DFT results

## the reaction Al(CH3)3* → Al(CH3)2* + CH3* on Al/Rh-terminated RhAl(110) precovered with 11.9 F per nm², 1.01 nm² cell
harmonic transition-state theory on RPBE//rev-vdW-DF2 results
remark: the surface itself rearranges; the layer rearranges into a lower form than its reference; an adsorbed state may be short-lived; it may split as it lands; the layer has a lower arrangement that the search missed; the saddle has no imaginary mode on a rigid slab; counts from the reactant's rearranged layer; may include a further rebuilding of the surface; may be too fast, as any rise to the separated fragments isn't counted
log₁₀ of the forward rate constant k_f (s⁻¹) at 200 °C: 12.4
log₁₀ of the forward rate constant k_f (s⁻¹) at 300 °C: 12.4
log₁₀ of the forward rate constant k_f (s⁻¹) at 400 °C: 12.4

## the reaction TiCpCl3* → TiCl3* + (Cp)* on Al-terminated Al3Ti(110) precovered with 17.1 Al per nm², 1.4 nm² cell
harmonic transition-state theory on r2SCAN+rVV10//rev-vdW-DF2 results
remark: the same calculation in rev-vdW-DF2 missed its lab check on clean surfaces' barriers; the barrier may be too high, as the path starts above the reactants' lowest state; DFT didn't follow the whole path; may be too fast, as any rise to the separated fragments isn't counted
log₁₀ of the forward rate constant k_f (s⁻¹) at 200 °C: -3.0
log₁₀ of the forward rate constant k_f (s⁻¹) at 300 °C: -0.1
log₁₀ of the forward rate constant k_f (s⁻¹) at 400 °C: 1.9
common logarithm of the reaction probability per molecule striking the surface from the gas at 300 °C: -9.6

## the reaction H2* + Cl* → HCl* + H* on Ni/Si-terminated NiSi(010) (axes b < a < c)
harmonic transition-state theory on RPBE//rev-vdW-DF2 results
log10 of the forward rate constant in s⁻¹ at 200 °C, per site at unit coverages: 3.9
log10 of the forward rate constant in s⁻¹ at 300 °C, per site at unit coverages: 5.3
log10 of the forward rate constant in s⁻¹ at 400 °C, per site at unit coverages: 6.3
log10 of the reverse rate constant in s⁻¹ at 300 °C, per site at unit coverages: 10.1

## surface decomposition Al(CH2CHCH2)* → Al* + CH2CHCH2* on Ni2Al3(10-11) terminated by aluminum
harmonic transition-state theory on RPBE//rev-vdW-DF2 results
log₁₀ of the forward rate constant k_f (s⁻¹) at 200 °C: 4.6
log₁₀ of the forward rate constant k_f (s⁻¹) at 300 °C: 6.0
log₁₀ of the forward rate constant k_f (s⁻¹) at 400 °C: 6.9
log10 of the reverse rate constant in s⁻¹ at 300 °C, per site at unit coverages: 0.7

## reaction Co(Me-amd)* + H* → Co* + HMe-amd* on Co/Si-terminated CoSi2(110), HMe-amd: N,N'-dimethylacetamidine, Me-amd: N,N'-dimethylacetamidinate
harmonic transition-state theory on RPBE//rev-vdW-DF2 results
log10 of the forward rate constant in s⁻¹ at 200 °C, per site at unit coverages: 2.1
log10 of the forward rate constant in s⁻¹ at 300 °C, per site at unit coverages: 4.1
log10 of the forward rate constant in s⁻¹ at 400 °C, per site at unit coverages: 5.4
log10 of the reverse rate constant in s⁻¹ at 300 °C, per site at unit coverages: 3.8

## *CH3CH(CH3)OH → *CH3CH(CH3)O + *H on C2H5*-precovered Ru(0001), 4.9 C2H5* nm⁻², 1.02 nm² cell
harmonic transition-state theory on RPBE//rev-vdW-DF2 results
remark: the layer has a lower arrangement that the search missed; the search may have missed a lower arrangement of the layer; may be too fast, as any rise to the separated fragments isn't counted; the reactant is unbound in this method, so this means little
log₁₀ of the forward rate constant k_f (s⁻¹) at 200 °C: 6.9
log₁₀ of the forward rate constant k_f (s⁻¹) at 300 °C: 7.9
log₁₀ of the forward rate constant k_f (s⁻¹) at 400 °C: 8.7

## cyclo[CCCH2CHCHCHCHCH](ads) + O(ads) → cyclo[CCCH2CHCCHCHCH](ads) + OH(ads) on Rh(100)
harmonic transition-state theory on RPBE//rev-vdW-DF2 results
log10 of the forward rate constant in s⁻¹ at 200 °C, per site at unit coverages: -0.6
log10 of the forward rate constant in s⁻¹ at 300 °C, per site at unit coverages: 1.7
log10 of the forward rate constant in s⁻¹ at 400 °C, per site at unit coverages: 3.4
log10 of the reverse rate constant in s⁻¹ at 300 °C, per site at unit coverages: 1.3

## Cl loss from MoCl5* to give MoCl4* and Cl* on the Si-terminated (112) facet of tetragonal-phase MoSi2 already carrying 5.6 I adatoms per nm², 1.24 nm² cell
harmonic transition-state theory on optB88-vdW//rev-vdW-DF2 results
remark: the same calculation in rev-vdW-DF2 missed its lab check on clean surfaces' barriers; the surface itself rearranges; the layer rearranges into a higher form than its reference, and a lower one may exist; the search may have missed a lower arrangement of the layer
log₁₀ of the forward rate constant k_f (s⁻¹) at 200 °C: 9.9
log₁₀ of the forward rate constant k_f (s⁻¹) at 300 °C: 10.2
log₁₀ of the forward rate constant k_f (s⁻¹) at 400 °C: 10.5
log10 of the reverse rate constant in s⁻¹ at 300 °C, per site at unit coverages: 13.1

## elementary step *SiH3I → *SiH2I + *H over Sc/Si-terminated ScSi(010) (lattice parameters ordered c < a < b)
harmonic transition-state theory on r2SCAN+rVV10//rev-vdW-DF2 results
remark: the same calculation in rev-vdW-DF2 missed its lab check on barriers; a pose with a barely broken bond is lower; the path may rise further; the barrier may be far too high, as the path may not begin at the reactant's lowest pose; it probably has a faster way to split; only an estimate, as no saddle converged
log₁₀ of the forward rate constant k_f (s⁻¹) at 200 °C: -0.6
log₁₀ of the forward rate constant k_f (s⁻¹) at 300 °C: 1.8
log₁₀ of the forward rate constant k_f (s⁻¹) at 400 °C: 3.5

## reaction Zr(MeCp)2* → Zr(cyclo[C(CH3)CHCCHCH])(MeCp)* + H* on Al-terminated D023-ZrAl3(110)
harmonic transition-state theory on RPBE//rev-vdW-DF2 results
remark: the barrier may be too low, as DFT didn't follow the whole path
log₁₀ of the forward rate constant k_f (s⁻¹) at 200 °C: 5.8
log₁₀ of the forward rate constant k_f (s⁻¹) at 300 °C: 7.1
log₁₀ of the forward rate constant k_f (s⁻¹) at 400 °C: 8.1

## surface reaction CoCl2* + H* → CoCl* + HCl* on an Co/Si-terminated CoSi(100) slab precovered with 15.4 H adatoms per nm², 1.17 nm² cell
harmonic transition-state theory on optB88-vdW//rev-vdW-DF2 results
remark: the same calculation in rev-vdW-DF2 missed its lab check on clean surfaces' barriers; no saddle, and the path may rise further
log10 of the forward rate constant in s⁻¹ at 200 °C, per site at unit coverages: -1.8
log10 of the forward rate constant in s⁻¹ at 300 °C, per site at unit coverages: 0.9
log10 of the forward rate constant in s⁻¹ at 400 °C, per site at unit coverages: 2.9

## the reaction CCHC(O)O* → CHC* + CO2* on Pt(111)
harmonic transition-state theory on rev-vdW-DF2 results
remark: this method missed its lab check on barriers
log₁₀ of the forward rate constant k_f (s⁻¹) at 200 °C: 4.1
log₁₀ of the forward rate constant k_f (s⁻¹) at 300 °C: 5.9
log₁₀ of the forward rate constant k_f (s⁻¹) at 400 °C: 7.2
log10 of the reverse rate constant in s⁻¹ at 300 °C, per site at unit coverages: 4.1

## dissociation of adsorbed cyclo[C(CH3)(SiI2)CHCHCHCH] into adsorbed MeCp and adsorbed SiI2 on Si-terminated HfSi(210), with axes b < c < a
harmonic transition-state theory on rev-vdW-DF2 results
remark: this method missed its lab check on barriers
log₁₀ of the forward rate constant k_f (s⁻¹) at 200 °C: 3.9
log₁₀ of the forward rate constant k_f (s⁻¹) at 300 °C: 5.6
log₁₀ of the forward rate constant k_f (s⁻¹) at 400 °C: 6.8
log10 of the reverse rate constant in s⁻¹ at 300 °C, per site at unit coverages: 0.3

## the reaction Ni(acac)* → Ni(CH3C(O)CHC(CH2)O)* + H* on Al-terminated NiAl(100), acac: acetylacetonate
harmonic transition-state theory on r2SCAN+rVV10//rev-vdW-DF2 results
remark: the same calculation in rev-vdW-DF2 missed its lab check on barriers
log₁₀ of the forward rate constant k_f (s⁻¹) at 200 °C: 4.5
log₁₀ of the forward rate constant k_f (s⁻¹) at 300 °C: 5.9
log₁₀ of the forward rate constant k_f (s⁻¹) at 400 °C: 6.8
log10 of the reverse rate constant in s⁻¹ at 300 °C, per site at unit coverages: -2.8

## the reaction Al(EtCp)Cl* → Al(EtCp)* + Cl* on Al/Ru-terminated RuAl(110)
harmonic transition-state theory on rev-vdW-DF2 results
remark: this method missed its lab check on barriers; an adsorbate's ring lies on the surface, and has nearly left its metal
log₁₀ of the forward rate constant k_f (s⁻¹) at 200 °C: 7.4
log₁₀ of the forward rate constant k_f (s⁻¹) at 300 °C: 8.3
log₁₀ of the forward rate constant k_f (s⁻¹) at 400 °C: 8.9

## reaction HfH(NH2)CpCl* → Hf(NH2)CpCl* + H* on Hf/N-terminated HfN(100)
harmonic transition-state theory on r2SCAN+rVV10//rev-vdW-DF2 results
remark: the same calculation in rev-vdW-DF2 missed its lab check on barriers
log₁₀ of the forward rate constant k_f (s⁻¹) at 200 °C: 3.4
log₁₀ of the forward rate constant k_f (s⁻¹) at 300 °C: 5.2
log₁₀ of the forward rate constant k_f (s⁻¹) at 400 °C: 6.4
log10 of the reverse rate constant in s⁻¹ at 300 °C, per site at unit coverages: 10.3